| Compound | Symmetry | Functional | Reflectance (450 nm) [%] | Reflectance (550 nm) [%] | Reflectance (633 nm) [%] | Reflectance (650 nm) [%] |
|---|---|---|---|---|---|---|
| Ga3Pd4La2Sb | P-4m2 | DFT-r2SCAN | 39 | 58 | 61 | 61 |
| FeDy6Sb2 | P-62m | r2SCAN+rVV10 | 36 | 40 | 45 | 46 |
| WCo3Ni4 | I4/mmm | DFT-r2SCAN | 65 | 66 | 68 | 68 |
| inverse perovskite InSc3N | - | DFT-r2SCAN | 53 | 45 | 53 | 55 |
| Pd6Bi4O19 | I23 | DFT-r2SCAN | 38 | 37 | 34 | 34 |
| Cu2Sn3 | R-3c | DFT-r2SCAN | 80 | 83 | 83 | 83 |
| AlPtY | Pnma | DFT-r2SCAN | 49 | 49 | 54 | 56 |
| PdAcSi3 | I4mm | DFT-r2SCAN | 53 | 55 | 52 | 52 |